Computed values

V on an interstitial site at the Shockley partial with a 90° angle between Burgers vector and dislocation line in cubic elemental silicon (Fd-3m) (Burgers vector 1/6⟨112⟩, line along ⟨110⟩, glide plane (111), core structure: glide set, with the double-period reconstruction, one defect per 15.4 Å of line) was studied in DFT (r2SCAN) (remark: this method missed its lab check), where its binding energy to the dislocation (positive if they attract, charge +1) equals 0.38 eV, its binding energy to the dislocation (positive if they attract, charge +2) equals 0.22 eV and its binding energy to the dislocation (positive if they attract, charge 0) equals 0.40 eV. Palladium interstitial at the Lomer edge dislocation in cubic germanium (Fd-3m) (Burgers vector 1/2⟨110⟩, line along ⟨110⟩, glide plane (001), core structure: 5/7 ring, one defect per 16.1 Å of line) was studied in DFT (r2SCAN) (remark: this method missed its lab check in Si; the clean dislocation would itself be charged; the crystal between the cell's cores is strongly sheared), where its binding energy to the dislocation (positive if they attract, charge 0) equals 1.06 eV. Within DFT (r2SCAN), substitutional Bi on the As site at the As-core 90° Shockley partial in cubic gallium monoarsenide (F-43m) (Burgers vector 1/6⟨112⟩, line along ⟨110⟩, glide plane (111), core structure: glide set, with the double-period reconstruction, one defect per 16.0 Å of line) (remark: this method missed its lab check in Si) is found to have a binding energy to the dislocation (positive if they attract, Fermi level 0.2 eV above the valence band) of 0.54 eV and a binding energy to the dislocation (positive if they attract, Fermi level 0.82 eV above the valence band) of 1.04 eV. Within DFT (r2SCAN), substitutional Ni on the Si site at the Si-core 90° Shockley partial in cubic carborundum (F-43m) (Burgers vector 1/6⟨112⟩, line along ⟨110⟩, glide plane (111), core structure: glide set, with the double-period reconstruction, one defect per 12.3 Å of line) (remark: this method missed its lab check in Si) is found to have a binding energy to the dislocation (positive if they attract, Fermi level 0.52 eV above the valence band) of 2.66 eV and a binding energy to the dislocation (positive if they attract, Fermi level 1.72 eV above the valence band) of 1.92 eV. Substitutional O on the As site at the As-core 30° Shockley partial in cubic aluminium arsenide (F-43m) (Burgers vector 1/6⟨112⟩, line along ⟨110⟩, glide plane (111), core structure: glide set, with its core atoms paired along the line, one defect per 16.1 Å of line) was studied in HSE06 on r²SCAN geometries (remark: the same calculation in r2SCAN missed its lab check in Si; includes the potential of a charged line, which depends on the cell), where its binding energy to the dislocation (positive if they attract, Fermi level at mid-gap, charge -1 at the core and +1 in the bulk) equals 2.02 eV, its binding energy to the dislocation (positive if they attract, charge +1) equals 0.64 eV and its binding energy to the dislocation (positive if they attract, charge -1) equals 2.80 eV. Within HSE06 on r²SCAN geometries, Be on Ga's site at the threading edge (a-type) dislocation in GaN (P63mc) (Burgers vector 1/3⟨11-20⟩, line along [0001], glide plane (1-100), core structure: 5/7 ring, one defect per 10.4 Å of line) (remark: the same calculation in r2SCAN missed its lab check in Si) is found to have a binding energy to the dislocation (positive if they attract, Fermi level 51% of the way up the gap, charge +1 at the core and -1 in the bulk) of 2.07 eV and a binding energy to the dislocation (positive if they attract, charge -1) of 1.08 eV. Within dielectric-dependent r²SCAN hybrid on r²SCAN geometries, interstitial Be at the core of the pure screw threading dislocation with b = [0001] in hexagonal aluminium nitride (P6_3mc) (Burgers vector b = [0001], ξ ∥ [0001], most stable core structure found, defect spacing of 10.0 Å along the dislocation line) (remark: the same calculation in r2SCAN missed its lab check in Si; the core shifts or is rebuilt, so it depends on the defects' spacing) is found to have a binding energy to the dislocation (positive if they attract, Fermi level at mid-gap, charge 0 at the core and +2 in the bulk) of 5.27 eV. Tin on the indium sublattice at the P-core 90° Shockley partial dislocation in cubic indium monophosphide (F-43m) (Burgers vector 1/6⟨112⟩, line along ⟨110⟩, glide plane (111), core structure: glide set, with the double-period reconstruction, one defect per 16.7 Å of line) was studied in HSE06 on r²SCAN geometries (remark: the same calculation in r2SCAN missed its lab check in Si; includes the potential of a charged line, which depends on the cell), where its binding energy to the dislocation (positive if they attract, Fermi level 0.55 eV above the valence band) equals -0.01 eV and its binding energy to the dislocation (positive if they attract, Fermi level 1.35 eV above the valence band) equals 0.68 eV. Hydrogen interstitial at the Sb-core 30-degree Shockley partial in cubic gallium(III) antimonide (F-43m) (Burgers vector 1/6⟨112⟩, line along ⟨110⟩, glide plane (111), core structure: glide set, with its core atoms paired along the line, one defect per 17.3 Å of line) was studied in HSE06 on r²SCAN geometries (remark: the same calculation in r2SCAN missed its lab check in Si; includes the potential of a charged line, which depends on the cell; an electronic state is unsure), where its binding energy to the dislocation (positive if they attract, Fermi level 0.1 eV above the valence band) equals 0.36 eV and its binding energy to the dislocation (positive if they attract, Fermi level 0.65 eV above the valence band) equals 1.15 eV. Within r²SCAN on PBEsol geometries, Ta-site Sb impurity at the mixed dislocation (b = 1/2⟨111⟩, character angle 71°) in cubic elemental tantalum (Im-3m) (b = 1/2⟨111⟩, line direction ⟨111⟩, slip plane (110), defect spacing of 8.5 Å along the line) (remark: this method missed its lab check) is found to have a binding energy to the dislocation (positive if they attract) of 0.28 eV. Within dielectric-dependent r²SCAN hybrid on r²SCAN geometries, substitutional Al on the Cd site at the Cd-core 30° Shockley partial in cubic cadmium(II) telluride (F-43m) (Burgers vector 1/6⟨112⟩, line along ⟨110⟩, glide plane (111), core structure: glide set, unreconstructed, one defect per 18.5 Å of line) (remark: the same calculation in r2SCAN missed its lab check in Si; only the best place tried, as it's hardly bound or is repelled; includes the potential of a charged line, which depends on the cell) is found to have a binding energy to the dislocation (positive if they attract, charge +1) of -0.16 eV. Within RPBE on PBEsol geometries, B in an interstitial site at an edge ⟨a⟩ dislocation on the prismatic plane of hexagonal zirconium (P6_3/mmc) (slip vector 1/3⟨11-20⟩, slip plane (1-100), dislocation line parallel to [0001], linear defect density 1 per 10.2 Å) (remark: the same calculation in r2SCAN missed its lab check in other metals) is found to have a binding energy to the dislocation (positive if they attract) of 0.21 eV. Within r²SCAN on PBEsol geometries, Au solute substituting for Ag at the edge dislocation with Burgers vector 1/2⟨110⟩ in cubic metallic silver (Fm-3m) (b = 1/2⟨110⟩, line direction ⟨112⟩, slip plane (111), defect spacing of 9.9 Å along the line) (remark: this method missed its lab check; only the best place tried, as it's hardly bound or is repelled) is found to have a binding energy to the dislocation (positive if they attract) of 0.02 eV. Within DFT (r2SCAN), substitutional Si on the P site at the P-core 90° Shockley partial in cubic gallium monophosphide (F-43m) (Burgers vector 1/6⟨112⟩, line along ⟨110⟩, glide plane (111), core structure: glide set, with the double-period reconstruction, one defect per 15.4 Å of line) (remark: this method missed its lab check in Si; includes the potential of a charged line, which depends on the cell) is found to have a binding energy to the dislocation (positive if they attract, Fermi level 0.45 eV above the valence band) of 1.22 eV and a binding energy to the dislocation (positive if they attract, Fermi level 1.15 eV above the valence band) of 1.22 eV.